Simulation summary

r2SCAN+rVV10 predicts that a vacuum-separated Hf0.5Zr0.5O2 (001) slab containing 8 cation layers and constructed from the monoclinic structure (space group P21/c) (Hf and Zr in alternate planes, with 2 × (O replaced by 2 F) on each face per 27 Å² cell) (remark: not checked against measurements) has a surface energy γ (mean of both faces, relative to the crystal and free HF and H2O at 0 K) of -1.0 J m-2, an energy with respect to the bulk monoclinic (P21/c) phase and isolated HF and H2O molecules at 0 K of -198.2 meV per cation, a parent bulk phase energy with the monoclinic (P21/c) bulk set to zero of 0.4 meV per cation, a total-energy change per oxygen atom of the bare film replaced by 2 F, with uptake of HF and release of H2O (exothermic if negative) of -2.398 eV, a size of the vacuum-level shift from one face to the other of 0.08 eV and an IP − IP_bare (each from the bulk valence band edge and averaged over both faces) of 1.76 eV.

CCSD(T)//ωB97X-D3(BJ) gives the gas-phase dissociation GeH3(tBu) → GeH3 + tBu (remark: not checked against measurements) a BDE at 0 K of 3.04 eV.

PBE0-D3(BJ)//ωB97X-D3(BJ) predicts that gaseous CF3OH (name: trifluoromethanol) has a vertical ionization potential of 13.52 eV and an adiabatic ionization energy of 12.72 eV.

HISS predicts that N on O's site in monoclinic HfO2 (space group P21/c) (on the O site with 3 Hf neighbours at a mean 2.08 Å, net spin 1 μB at charge +4 and 0 μB at charge +3, in a metastable form at charge +4) (remark: it has rearranged away from the named sites; one charge is never the lowest (negative U); the host also self-traps holes; such values missed their lab check) has a vertical transition energy for radiative hole capture, initial charge state +3 of 0.18 eV and a vertical absorption energy for exciting a valence band electron to the defect at charge +4 of 3.18 eV.

HSE06 hybrid DFT predicts that N on O's site in amorphous Ga-Zn oxide (Ga:Zn = 1:2) (at an O site originally bonded to Zn at 1.90 Å, Zn at 1.92 Å, Zn at 1.95 Å, Zn at 2.04 Å) (remark: a learned potential made the glass; not checked against measurements, and a related check on crystals missed; the RPA puts such levels lower in energy; one site in one model) has a (+1/-1) CTL below the CBM of 1.37 eV.

HISS + transition-state theory with r2SCAN prefactors predicts that interstitial H in a non-crystalline In-Ga-Zn mixed oxide (In:Ga:Zn = 1:3:6 by moles of metal) (154-atom sample no. 7) (remark: a learned potential made the glass; the activation energy is too high, to judge by measurements) has an activation energy of the defect diffusion coefficient, charge +1, 100–400 °C of 1.21 eV and a log10 of the pre-exponential factor of the diffusion coefficient in cm²/s, q = +1, from 100 to 400 °C of -1.5.

r2SCAN+rVV10 gives a 3-atom Pt cluster on single-layer hexagonal BN (lowest flat-lying form) a shortest Pt-Pt distance in the cluster of 2.42 Å, a d_min to surface N of 2.03 Å, a net Bader charge of the cluster of -0.23 e, a net spin magnetization of the cluster by Hirshfeld partitioning of 1.9 Bohr magnetons and a cluster/support interaction energy with the isolated cluster kept at its adsorbed geometry (positive for attraction) of 1.50 eV.

HSE06 on r2SCAN+rVV10 geometries predicts that w-AlN:Cr with Cr at 33.3% of cation sites (stress-free, one quasi-random Al32Cr16N48 cell, lowest unconstrained path found for polarization reversal in 48 formula units) (remark: not checked against measurements; a structure has almost no gap, so the k-mesh may be too coarse; the saddle is unconfirmed; a structure wasn't relaxed in its final electronic state; an electronic state is unsure) has a barrier height for polarization switching of 72.1 meV per formula unit.

r2SCAN + SOC + a Boltzmann size-effect model predicts that Os (space group P63/mmc) (averaged over orientations, single crystal with fully diffuse surfaces) has a resistivity at 295 K for a film thickness of 5 nm of 14.5 μΩ-cm, a resistivity at 295 K for a film thickness of 10 nm of 11.4 μΩ-cm, a resistivity at 295 K for a film thickness of 20 nm of 9.83 μΩ-cm and a resistivity at 295 K for a film thickness of 50 nm of 8.96 μΩ-cm.

PW6B95-D3(BJ)//ωB97X-D3(BJ) predicts that the gas-phase oxidative addition RhCp(CO) + H2O → RhHCp(OH)(CO) (remark: the same calculation in ωB97M-V missed its lab check on activation energies) has a ΔH‡(298 K) relative to separated reactants on the singlet surface of 20.8 kJ/mol.

r2SCAN+rVV10 predicts that the reaction Si-C + HBr → Si-Br + H-C of one molecule with one Si-C bond in amorphous SiBCN containing 8 atomic percent hydrogen (modeled as Si28B24N54C8H10) (at one 1.93 Å bond picked for a low transition state, with the attacked Si bonded to 3 N and 1 C, and the leaving C to 2 B and 2 Si at angles of 95°, 112° and 129° to the bond, at the transition state) (remark: the glass is a bond-switching model) has a net Bader charge of the silicon atom under attack of 2.92 e, a QTAIM charge of the leaving C atom of -2.30 e, a Bader charge of the bromine from the molecule of -0.42 e and a partial charge (Bader) on the transferred H of 0.21 e.

ωB97X-D3(BJ) predicts that the gas-phase ligand exchange SiH3N(CH3)2 + Al(C2H5)3 → SiH2(CH2CH3)(N(CH3)2) + AlH(C2H5)2 has a first reactant's reacting Si–H bond length of 1.49 Å, a MBO(Si–H) for the reacting bond in the first reactant of 0.95, a q(Si) (Hirshfeld, reactant 1) of 0.34 e, an Al–C interatomic distance for the bond undergoing reaction in the second reactant of 1.96 Å, a Mayer bond order in reactant 2 of the Al–C bond involved in the reaction of 1.03 and a Hirshfeld charge of the aluminum atom in the second reactant of 0.57 e.

r2SCAN meta-GGA predicts that an O atom (bonded to 1 In and 2 Zn at 1.89 to 2.08 Å) in amorphous multicomponent oxide with In, Ga and Zn cations in a mole ratio of 2:1:2 (defect-free, quenched sample 1) (remark: such values missed their lab check; a learned potential made the glass) has an oxygen-17 quadrupolar coupling C_Q of 4.54 MHz and a quadrupolar asymmetry of 0.43.

rev-vdW-DF2 predicts that O3 on O-capped TiN(111), one full O layer on the next layer's N sites (coverage 1.08 per nm², intact) (remark: not checked against measurements; an idealized termination; at best metastable, as a reacted form is lower in r2SCAN+rVV10; a bond of the surface opens) has an adsorption energy, defined as E(adsorbate/surface) − E(surface) − E(free adsorbate) of -3.05 eV.

PBEsol on rescaled r2SCAN geometries gives F trapped at a vacancy of Ni in NiSi (space group Pnma) (remark: not checked against measurements) a log10 of the vacancy concentration per host atom required to trap 50% of the F at 100 °C of -27.9, a log10 of the vacancy concentration per host atom required to trap 50% of the F at 400 °C of -15.6 and a log10 of the vacancy concentration per host atom required to trap 50% of the F at 800 °C of -9.9.

r2SCAN meta-GGA gives a Ga atom (bonded to 4 O; 4.00 Å from the defect) at an O vacancy (charge 0; the missing O was bonded to 1 In, 1 Ga and 2 Zn; nearest metals In at 1.9 Å, Zn at 2.0 Å, Zn at 2.2 Å, Ga at 2.3 Å and Zn at 3.6 Å) in InGaZnO4 in a low-density amorphous state at 5.53 g/cm³ (remark: such values missed their lab check; a learned potential made the glass) a nuclear quadrupole coupling constant C_Q of ⁷¹Ga of 14.4 MHz and a quadrupolar asymmetry of 0.56.

LAK ΔSCF on r2SCAN geometries gives an O atom (neighbours Ga at 1.88 Å (which has 4 O), Ga at 1.90 Å (4 O), Ga at 1.99 Å (5 O); 3.3 Å from the defect) at an O vacancy (charge +2; the missing O was bonded to 1 In, 1 Ga and 1 Zn; nearest metals Zn at 2.4 Å, In at 2.5 Å, Ga at 2.8 Å, Zn at 3.1 Å and Zn at 3.3 Å) in amorphous multicomponent oxide with In, Ga and Zn cations in a mole ratio of 1:3:2 (remark: not checked against measurements; a learned potential made the glass; without the cell's charged background, about 0.2 eV higher per unit of positive charge) an O 1s chemical shift in binding energy, referenced to the average of all O sites in the defect-free film of 0.42 eV.

harmonic transition-state theory on RPBE//rev-vdW-DF2 predicts that the reaction Al(N(CH3)2)(CH3)* → Al(CH3)* + N(CH3)2* on Mo(321) has a decadic logarithm of the forward rate coefficient in s⁻¹ at 200 °C of 12.6, a decadic logarithm of the forward rate coefficient in s⁻¹ at 300 °C of 12.7, a decadic logarithm of the forward rate coefficient in s⁻¹ at 400 °C of 12.8 and a log10 of the backward rate constant in site⁻¹ s⁻¹ at 300 °C and unit coverages of 6.6.

rev-vdW-DF2//r2SCAN+rVV10 predicts that the reaction CH2* → CH* + H* (decomposition of an adsorbed fragment; the group's H moves to a surface Si atom that is bonded to its site) bridging neighbouring atoms of two dimers in one row (Si and Si) on Si(001)-(2×1) with no spectator adsorbates around the reaction site (2.36 nm² cell) (remark: not checked against measurements; a state with two lone dangling bonds may have a lower, spin-polarized form) has a reaction energy of 0.65 eV.

PBE0-D3(BJ)//ωB97X-D3(BJ) predicts that the gas-phase dissociative electron attachment e⁻ + AuMe(PH3) → Au(PH3) + CH3⁻ (remark: not checked against measurements) has a 0 K thermochemical limit for the reaction of 3.22 eV.

r2SCAN-D4//ωB97X-D3(BJ) predicts that SiHBr⁻ formation by electron attachment to gas-phase SiHBr2 with loss of a neutral bromine atom (remark: not checked against measurements) has a 0 K thermochemical limit for the reaction of 1.50 eV.

HSE06 + Boltzmann transport with a constant mean free path predicts that ZrBeSi (space group P6_3/mmc, No. 194) (r2SCAN structure) (remark: the same calculation in r2SCAN missed its lab check) has a normal Hall coefficient at 295 K (low field along a, negative for n-type conduction) of -6.29 ×10⁻¹⁰ m³/C, a normal Hall coefficient at 295 K in a weak magnetic field parallel to c (negative for n-type conduction) of -29.0 ×10⁻¹⁰ m³/C and a direction-averaged ordinary low-field Hall coefficient RH at 295 K (negative for electrons) of -13.9 ×10⁻¹⁰ m³/C.

LAK on r2SCAN geometries predicts that an O atom (bonded to 2 In and 2 Ga at 1.94 to 2.23 Å) in a-InGaO (In:Ga = 1:1) (defect-free, quenched sample 3) (remark: such values missed their lab check; a learned potential made the glass) has an oxygen-17 quadrupolar coupling C_Q of 2.26 MHz.

rev-vdW-DF2 gives the reaction TaI2* + H* → TaI* + HI* on Si-terminated TaSi2(10-12) a stretched Ta-I bond length in the TS geometry (bond breaking) of 4.82 Å, an I···H distance in the TS geometry (bond making) of 1.76 Å, a magnitude of the TS imaginary frequency with the slab atoms held fixed of 32 cm-1, a net adsorbate charge at the transition state from Bader analysis of 0.37 e and a zero-point energy contribution to the forward activation barrier of -0.07 eV.

rev-vdW-DF2//r2SCAN+rVV10 predicts that the removal of one surface atom as InF3(g) on (111)-oriented bixbyite In2O3 hydroxylated to 3.4 bridging OH per nm² and then covered with 3.4 adsorbed HF per nm² (1.78 nm² cell) (remark: not checked against measurements; a rebuilt layer, which a real surface needn't reach; an upper bound) has an E_removal (easiest site found, any ligands from the surface) of 5.11 eV.

HSE06 on r2SCAN geometries gives a Zn atom (bonded to 4 O; 2.90 Å from the defect) at interstitial H (charge -1; as H on metal; nearest metals In at 1.7 Å, In at 2.1 Å, Zn at 2.9 Å, Ga at 3.0 Å and In at 3.1 Å) in amorphous multicomponent oxide with In, Ga and Zn cations in a mole ratio of 4:2:3 (remark: such values missed their lab check; a learned potential made the glass; usually not the lowest form at this charge) a ⁶⁷Zn NMR quadrupolar coupling parameter C_Q of 32.5 MHz.

optB88-vdW//r2SCAN+rVV10 predicts that the reaction [C4H9N]H* + HfCl4 → [C4H9N]HfCl3* + HCl at a full inhibitor layer of butylamine (bound by BuNH2 → C4H10N* + ½ H2; 6.1 per nm²), less one molecule per cell, on clean W(110) (1.48 nm² cell) (remark: not checked against measurements; the separated products may be too high) has a reaction energy from the separated reactants to the separated products of 1.50 eV.

DD-PBE0 on HSE06 geometries gives the carbon-oxygen pair (C_N–O_i) in β-silicon nitride (space group P6_3/m, No. 176) (charge +2, spin 1/2, on the N site with 3 Si at a mean 1.73 Å, about C1 symmetry, nucleus: Si with 3 N at 1.67 to 1.70 Å and 1 O at 1.78 Å, 2.62 Å from the atom with the most spin) a Voronoi atomic spin population ρ of 0.011 electrons.

HSE06 hybrid DFT predicts that C interstitial within a freestanding 2H-MoTe2 monolayer (remark: may be a broken-symmetry spin state; such sites, shapes and spins missed their lab check) has a total spin magnetisation (q = -1) of 1 Bohr magnetons and a total spin magnetisation (q = -2) of 0.0 Bohr magnetons.

r2SCAN + T-matrix and Boltzmann transport gives Ta on Ga's site in β-Ga2O3 (space group C2/m) (octahedral Ga site, charge +2, no free-carrier scattering, averaged over directions) (remark: this method missed its lab check on dopants that give free carriers; the defect's scattering is probably a little low) a lattice heat conductivity for 1 × 10¹⁷ defects per cubic centimetre at 300 K of 18.7 W/m-K, a phonon heat conductivity for 1 × 10¹⁸ defects per cubic centimetre at 300 K of 18.6 W/m-K, a lattice thermal conductivity κl (300 K, 1e19 defects/cm³) of 17.8 W/m-K, a lattice thermal conductivity at 300 K for a defect concentration of 1 × 10²⁰ cm⁻³ of 13.7 W/m-K and a kL (300 K, defect conc. 1e21 cm⁻³) of 7.13 W/m-K.

transition-state theory on rev-vdW-DF2//r2SCAN+rVV10 predicts that tris(tert-butoxy)(hydroxy)silane adsorbed on methylated amorphous SiO2 as a model for SiOCH, with 2.8 Si–CH3 nm⁻² and 1.4 OH nm⁻² (1.45 nm² cell, gas at 10 Pa) (remark: not checked against measurements; one patch of a glass that a learned potential made; the slab may have a lower form) has a log₁₀ of the equilibrium fractional surface coverage of the undissociated molecule at 250 °C, reactions excluded of -7.2.

optB88-vdW//rev-vdW-DF2 predicts that the reaction Ru(PhEt)(chd)* → Ru(cyclo[C(CH2CH2)CHCHCHCHCH])(chd)* + H* on Ru(10-15) (PhEt: ethylbenzene, chd: 1,3-cyclohexadiene) (remark: the same calculation in rev-vdW-DF2 missed its lab check; a bond is so stretched that an adsorbate may be little more than its pieces) has an Ea from the adsorbed reactant of 0.60 eV.